Calculated properties

Formula & Symmetry & Case & Method & Remark & Result \\
\hline
C$_2$Cl$_3$N & No. 14 & under 1.5 GPa pressure & TASK & - & calculated smallest direct gap 5.297 eV \\
Ba$_2$CuInO$_3$S & No. 129 & strained +3% in shear between [110] and [001] & HSE06 & doubtful: the cells may differ in a second way, such as a distortion that only some of them made, so their differences needn't come from the stated change & calculated smallest direct gap 1.706 eV \\
Rb3Cl2Br & P-3m1 & - & HSE06@PBE & - & calculated smallest direct gap 5.700 eV \\
Al$_2$Se$_3$S$_2$ & No. 8 & uniaxial [010] strain of +2%, laterally clamped & r²SCAN0 & - & calculated smallest direct gap 3.889 eV \\
BiN$_2$F$_5$ & No. 71 & +1.5% (100) biaxial strain & HSE06+D3 & - & calculated smallest direct gap 4.692 eV; energy relative to the unstrained cell -0.596 meV/atom; mean in-plane stress, positive in tension 0.200 GPa \\
KRhSe$_2$ & No. 166 & - & DSH & - & calculated smallest direct gap 2.236 eV \\
C$_4$H$_5$N$_3$O$_2$ & No. 1 & ε_[010] = -2%, uniaxial & DD-r²SCANH & - & calculated smallest direct gap 4.971 eV \\
LaCuO$_2$ & No. 194 & - & LDA & - & calculated smallest direct gap 2.514 eV \\